Calculated properties

With HSE, we obtain for tetragonal MnPt₃La₂Si₄ (P4̄m2) a calculated band gap of 0.00 eV. Calculations on tetragonal GaInCu₄TiSc (P4/mmm) with EV93 yield a calculated band gap of 0.00 eV. Calculations on monoclinic GaAlAg₂S₂Te₂ (C2) with AM05 yield a calculated band gap of 0.86 eV. With MS0, we obtain for trigonal Sn₂Ni₂ScLa (P3̄m1) a calculated band gap of 0.00 eV. Calculations on a thin film exposing the (112̄0) face of NiCo₂Ir (about 8 Å thick, with Rh for the outermost Co) with GGA-PBEsol yield a calculated band gap of 0.00 eV. Calculations on a hexagonal ZrHfSbAs(112̄0) slab (P6̄m2) (5.8 Å film) with r²SCAN yield a calculated band gap of 0.00 eV. Calculations on a thin film exposing the (100) face of PdLa₂Ca (about 11 Å thick (on the ordered crystal's own axes), with Sr for the outermost Ca) with HSE12s yield a calculated band gap of 0.00 eV. Calculations on a tetragonal Pt₂BaAs₂(100) slab (I4/mmm) (6.7 Å film) with HSE yield a calculated band gap of 0.00 eV. With HSE, we obtain for a tetragonal Rh₂SrSiAs(100) slab (I4mm) (8.2 Å film) a calculated band gap of 0.00 eV. Calculations on an orthorhombic MgBaH₄(110) slab (Cmcm) (11.8 Å film) with r²SCAN+SOC yield a calculated band gap of 2.69 eV. With HSE, we obtain for a tetragonal Cu₃Ag₂(110) slab (P4/mmm) (7.9 Å film) a calculated band gap of 0.00 eV. With HSE12s, we obtain for an orthorhombic MoHfN₂(100) slab (Pnma) (10.9 Å film) a calculated band gap of 0.00 eV. Calculations on an O′3-type Na₃SbCo₂O₆(010) slab (9.1 Å film) with HISS yield a calculated band gap of 4.10 eV. With HSE, we obtain for a (110) film of Mg4AgIn5 (about 9 Å thick, with Cd for the outermost In) a calculated band gap of 0.00 eV. Calculations on Mg2SeS (P-4m2) with HSE yield a calculated band gap of 3.84 eV. With HSE12s, we obtain for a monoclinic Au₂PtLa₈(110) slab (C2/m) (15.0 Å film) a calculated band gap of 0.00 eV.